First-principles data

When antisite Sn on the Ta sublattice (Sn_Ta) in thoreaulite (SnTa2O6) is calculated with r²SCAN, against HSE06's band edges, the acceptor ionization energy ΔEA from the valence band edge is 0.62 eV and the ionisation energy of the defect's deepest level with respect to the closer band edge is 0.62 eV.
We ran DFT (r2SCAN) on Zr4MoZn3 [Cmmm] and found that its calculated E_gap is 0.00 eV.
When a triclinic lithium lanthanum tungstate(1 0 0) slab [P-1, #2] is calculated with the study of adsorption in HSE06 (starting from r²SCAN's structures), the ΔE_H* (HSE06) is 0.52 eV.
We ran DFT (r2SCAN) on an orthorhombic Sc7Co2Te2(0 1 1) slab [Imm2, #44] and found that its adsorption energy of intact H2 (r²SCAN) is -0.10 eV.
We ran G₀W₀@r²SCAN (with r²SCAN's spin-orbit coupling added) on chalcopyrite BeGeAs2 and found that its calculated minimum direct band gap (G0W0+SOC) is 1.80 eV and its calculated energy of the minimum direct gap above Eg in G₀W₀ with SO coupling is 0.37 eV.
When Li24AuNb7O32 [R3m] is calculated with DFT (r2SCAN), the calculated E_gap is 2.55 eV.
When NiAsO3 [P-31m] is calculated with r²SCAN+U, the compression modulus is 103 GPa.
We ran HSEsol on scheelite-type RbTcO4 [I41/a] and found that its calculated E_gap is 5.14 eV.